Al-doped rutile TiO₂ with 2 Al replacing Ti and 1 O vacancy per 16 formula units, film orientation: (110), biaxial strain: +1%, space group: Cm, configuration: lowest in energy found, axes: ideal rutile cell with a ≤ b by PBEsol on r2SCAN+rVV10 geometries (remark: not checked against measurements; the rutile cell can't hold a distortion that may lower it; for one orientation of the dopants) → mean Al Born charge Z* parallel to a 3.94 e, average Born dynamical charge of Al along b 3.94 e, average dynamical effective charge of aluminum in the c direction 3.50 e, mean Ti Born charge Z* parallel to a 5.47 e, average Born dynamical charge of Ti along b 5.47 e, average dynamical effective charge of titanium in the c direction 6.96 e